crystal & space group & theory & density of states at the Fermi energy [per eV per atom] \\
\hline
CrBiSe₂ & P2₁/m & r2SCAN+rVV10 & 0.15 \\
Ga₇Au₄La₃ & C2/m & DFT-r2SCAN & 0.36 \\
Ni13Pd2 & P-1 & DFT-r2SCAN & 1.16 \\
Cu₄Pd₄Fe & I4/mmm & DFT-r2SCAN & 0.36 \\
Cu₃Ni & Pnma & DFT-r2SCAN & 0.48 \\
Ru₂SmGe₂ & I4/mmm & DFT-r2SCAN & 0.43 \\
Ni5CuGa3 & P63/mcm & DFT-r2SCAN & 0.48 \\
IrFeAs₄ & P2/m & DFT-r2SCAN & 0.15 \\
Y2Rh3PdIn2 & P3m1 & DFT-r2SCAN & 0.54 \\
Hf2RhPd & C2/m & DFT-r2SCAN & 0.64 \\
GaMgYGe₂ & P3m1 & DFT-r2SCAN & 0.12 \\
CoWV₆ & Pm3̄ & DFT-r2SCAN & 1.11 \\
Sn₄PdIrCa₂ & Amm2 & DFT-r2SCAN & 0.37 \\
Zn₄Pd₅Sc & P4/mmm & DFT-r2SCAN & 0.29 \\
Gd3GaO & Pm-3m & DFT-r2SCAN & 0.41 \\
IrCeGe & Pnma & DFT-r2SCAN & 1.29 \\
TiScSr₂O₆ & C2/m & DFT-r2SCAN & 0.37 \\
Sc2Co2Zn & C2/c & DFT-r2SCAN & 0.54 \\
AgPt₈La₃ & R3m & DFT-r2SCAN & 0.57 \\
Au₅Ag & P4/mmm & DFT-r2SCAN & 0.27 \\
In₅PtIrLa & Imm2 & DFT-r2SCAN & 0.29 \\
Y5RuRh4 & P4/mmm & DFT-r2SCAN & 0.36 \\
YbCmTe3 & Cmcm & r2SCAN+rVV10 & 0.87 \\
Ni₂Ca₃ & R3̄ & DFT-r2SCAN & 0.47 \\